First-principles data

crystal & symmetry & theory & result \\
\hline
tetragonal Ta2Nb5W & I4/mmm & r²SCAN & EFG tensor eigenvalue Vzz for Ta 1.69 ×10²¹ V/m²; Ta quadrupolar asymmetry parameter ηQ 0.00; absolute value of eQV_zz/h at the tantalum nucleus 129 MHz; highest NQR transition frequency for Ta 27.7 MHz; EFG tensor eigenvalue Vzz for W -2.62 ×10²¹ V/m²; W quadrupolar asymmetry parameter ηQ 0.00 \\
tetragonal CsTlPo2 & I4/mcm & r2SCAN+rVV10 & EFG tensor eigenvalue Vzz for Cs 7.07 ×10²¹ V/m²; Cs quadrupolar asymmetry parameter ηQ 0.00; absolute value of eQV_zz/h at the cesium nucleus 0.586 MHz; highest NQR transition frequency for Cs 0.126 MHz; EFG tensor eigenvalue Vzz for Tl -4.26 ×10²¹ V/m²; Tl quadrupolar asymmetry parameter ηQ 0.00 \\
orthorhombic Sc7PS5 & Cmcm & r²SCAN & EFG tensor eigenvalue Vzz for P 3.99 ×10²¹ V/m²; P quadrupolar asymmetry parameter ηQ 0.58 \\
monoclinic RbBiIF3 & C2/m & r²SCAN & EFG tensor eigenvalue Vzz for Rb 1.92 ×10²¹ V/m²; Rb quadrupolar asymmetry parameter ηQ 0.39; absolute value of eQV_zz/h at the rubidium nucleus 6.19 MHz; highest NQR transition frequency for Rb 3.17 MHz; EFG tensor eigenvalue Vzz for Bi -34.3 ×10²¹ V/m²; Bi quadrupolar asymmetry parameter ηQ 0.92 \\
Rb2CrH5 & P4/mmm & r²SCAN & EFG tensor eigenvalue Vzz for Rb -7.16 ×10²¹ V/m²; Rb quadrupolar asymmetry parameter ηQ 0.69; absolute value of eQV_zz/h at the rubidium nucleus 23.1 MHz; highest NQR transition frequency for Rb 12.4 MHz; EFG tensor eigenvalue Vzz for Cr 9.38 ×10²¹ V/m²; Cr quadrupolar asymmetry parameter ηQ 0.00 \\
hexagonal Zr6MnTe2 & P-62m & r²SCAN & EFG tensor eigenvalue Vzz for Mn 0.19 ×10²¹ V/m²; Mn quadrupolar asymmetry parameter ηQ 0.00; absolute value of eQV_zz/h at the manganese nucleus 1.48 MHz; highest NQR transition frequency for Mn 0.444 MHz; EFG tensor eigenvalue Vzz for Te -5.21 ×10²¹ V/m²; Te quadrupolar asymmetry parameter ηQ 0.00 \\
tetragonal CrPdPt6 & P4/mmm & r²SCAN & EFG tensor eigenvalue Vzz for Cr 1.97 ×10²¹ V/m²; Cr quadrupolar asymmetry parameter ηQ 0.00; absolute value of eQV_zz/h at the chromium nucleus 7.13 MHz; highest NQR transition frequency for Cr 3.57 MHz; EFG tensor eigenvalue Vzz for Pd -2.49 ×10²¹ V/m²; Pd quadrupolar asymmetry parameter ηQ 0.00 \\
monoclinic C10H20Cl2N2O2Si2 & P2_1/c & r2SCAN+rVV10 & EFG tensor eigenvalue Vzz for N -7.45 ×10²¹ V/m²; N quadrupolar asymmetry parameter ηQ 0.18; absolute value of eQV_zz/h at the nitrogen nucleus 3.68 MHz; highest NQR transition frequency for N 2.92 MHz; EFG tensor eigenvalue Vzz for Si 11.1 ×10²¹ V/m²; Si quadrupolar asymmetry parameter ηQ 0.19 \\
rhombohedral Rb3K5Br8 & R-3m & r2SCAN+rVV10 & EFG tensor eigenvalue Vzz for Rb -0.63 ×10²¹ V/m²; Rb quadrupolar asymmetry parameter ηQ 0.98; absolute value of eQV_zz/h at the rubidium nucleus 2.05 MHz; highest NQR transition frequency for Rb 1.18 MHz \\
MnFeIrGe & Pmn21 & r²SCAN & EFG tensor eigenvalue Vzz for Mn 1.08 ×10²¹ V/m²; Mn quadrupolar asymmetry parameter ηQ 0.42; absolute value of eQV_zz/h at the manganese nucleus 8.59 MHz; highest NQR transition frequency for Mn 2.50 MHz; EFG tensor eigenvalue Vzz for Fe 5.24 ×10²¹ V/m²; Fe quadrupolar asymmetry parameter ηQ 0.17 \\
monoclinic NaTl5Br6 & C2/m & r2SCAN+rVV10 & EFG tensor eigenvalue Vzz for Na 0.34 ×10²¹ V/m²; Na quadrupolar asymmetry parameter ηQ 0.13; absolute value of eQV_zz/h at the sodium nucleus 0.860 MHz; highest NQR transition frequency for Na 0.431 MHz \\
monoclinic PdPt4B & C2/c & r²SCAN & EFG tensor eigenvalue Vzz for Pd 0.68 ×10²¹ V/m²; Pd quadrupolar asymmetry parameter ηQ 0.77; absolute value of eQV_zz/h at the palladium nucleus 10.8 MHz; highest NQR transition frequency for Pd 2.97 MHz; EFG tensor eigenvalue Vzz for B -0.46 ×10²¹ V/m²; B quadrupolar asymmetry parameter ηQ 0.08 \\
monoclinic Y2Ru2Zn3 & C2/m & r²SCAN & EFG tensor eigenvalue Vzz for Y 6.77 ×10²¹ V/m²; Y quadrupolar asymmetry parameter ηQ 0.51; EFG tensor eigenvalue Vzz for Ru 7.02 ×10²¹ V/m²; Ru quadrupolar asymmetry parameter ηQ 0.69; absolute value of eQV_zz/h at the ruthenium nucleus 78.1 MHz; highest NQR transition frequency for Ru 21.8 MHz \\
triclinic Na2PdSnF8 & P-1 & r²SCAN & EFG tensor eigenvalue Vzz for Na -0.57 ×10²¹ V/m²; Na quadrupolar asymmetry parameter ηQ 0.68; absolute value of eQV_zz/h at the sodium nucleus 1.44 MHz; highest NQR transition frequency for Na 0.776 MHz; EFG tensor eigenvalue Vzz for Sn 14.0 ×10²¹ V/m²; Sn quadrupolar asymmetry parameter ηQ 0.35 \\
monoclinic CsEuAsS3 & P2_1/c & r2SCAN+rVV10 & EFG tensor eigenvalue Vzz for Cs 4.20 ×10²¹ V/m²; Cs quadrupolar asymmetry parameter ηQ 0.87; absolute value of eQV_zz/h at the cesium nucleus 0.349 MHz; highest NQR transition frequency for Cs 0.069 MHz; EFG tensor eigenvalue Vzz for Eu 9.02 ×10²¹ V/m²; Eu quadrupolar asymmetry parameter ηQ 0.63 \\
tetragonal FrTcO4 & I4_1/amd & r²SCAN & EFG tensor eigenvalue Vzz for Fr -15.1 ×10²¹ V/m²; Fr quadrupolar asymmetry parameter ηQ 0.00; EFG tensor eigenvalue Vzz for Tc 0.83 ×10²¹ V/m²; Tc quadrupolar asymmetry parameter ηQ 0.00; absolute value of eQV_zz/h at the technetium nucleus 2.59 MHz; highest NQR transition frequency for Tc 0.432 MHz \\
orthorhombic Li2Sr2Ge3 & Cmcm & r²SCAN & EFG tensor eigenvalue Vzz for Li 0.04 ×10²¹ V/m² \\
Sr2H3Br & P-3m1 & r²SCAN & EFG tensor eigenvalue Vzz for Sr 4.39 ×10²¹ V/m²; Sr quadrupolar asymmetry parameter ηQ 0.00; absolute value of eQV_zz/h at the strontium nucleus 32.4 MHz; highest NQR transition frequency for Sr 5.39 MHz; EFG tensor eigenvalue Vzz for Br 2.54 ×10²¹ V/m²; Br quadrupolar asymmetry parameter ηQ 0.00 \\
triclinic Mg2In5Ga2 & P-1 & r²SCAN & EFG tensor eigenvalue Vzz for Mg -0.85 ×10²¹ V/m²; Mg quadrupolar asymmetry parameter ηQ 0.90; absolute value of eQV_zz/h at the magnesium nucleus 4.09 MHz; highest NQR transition frequency for Mg 1.10 MHz; EFG tensor eigenvalue Vzz for Ga -3.14 ×10²¹ V/m²; Ga quadrupolar asymmetry parameter ηQ 0.59 \\
Y2GaS & Cmcm & r²SCAN & EFG tensor eigenvalue Vzz for Ga -4.72 ×10²¹ V/m²; Ga quadrupolar asymmetry parameter ηQ 0.33; absolute value of eQV_zz/h at the gallium nucleus 19.5 MHz; highest NQR transition frequency for Ga 9.95 MHz; EFG tensor eigenvalue Vzz for S -3.04 ×10²¹ V/m²; S quadrupolar asymmetry parameter ηQ 0.20 \\
monoclinic Ti4Nb2In3N3 & C2/c & r²SCAN & EFG tensor eigenvalue Vzz for Nb 2.67 ×10²¹ V/m²; Nb quadrupolar asymmetry parameter ηQ 0.36; absolute value of eQV_zz/h at the niobium nucleus 20.6 MHz; highest NQR transition frequency for Nb 3.40 MHz \\
rhombohedral Cu3MoO3F3 & R3 & r²SCAN & EFG tensor eigenvalue Vzz for Mo 5.07 ×10²¹ V/m²; Mo quadrupolar asymmetry parameter ηQ 0.00; absolute value of eQV_zz/h at the molybdenum nucleus 2.70 MHz; highest NQR transition frequency for Mo 0.810 MHz; EFG tensor eigenvalue Vzz for O -1.96 ×10²¹ V/m²; O quadrupolar asymmetry parameter ηQ 0.65 \\
La5Sb4S & I4/m & r2SCAN+rVV10 & EFG tensor eigenvalue Vzz for Sb -0.46 ×10²¹ V/m²; Sb quadrupolar asymmetry parameter ηQ 0.05; absolute value of eQV_zz/h at the antimony nucleus 6.07 MHz; highest NQR transition frequency for Sb 1.82 MHz; EFG tensor eigenvalue Vzz for S 0.99 ×10²¹ V/m²; S quadrupolar asymmetry parameter ηQ 0.00 \\
rhombohedral Sr2IrZn & R3m & r2SCAN+rVV10 & EFG tensor eigenvalue Vzz for Zn 9.12 ×10²¹ V/m²; Zn quadrupolar asymmetry parameter ηQ 0.00; absolute value of eQV_zz/h at the zinc nucleus 26.9 MHz; highest NQR transition frequency for Zn 8.07 MHz \\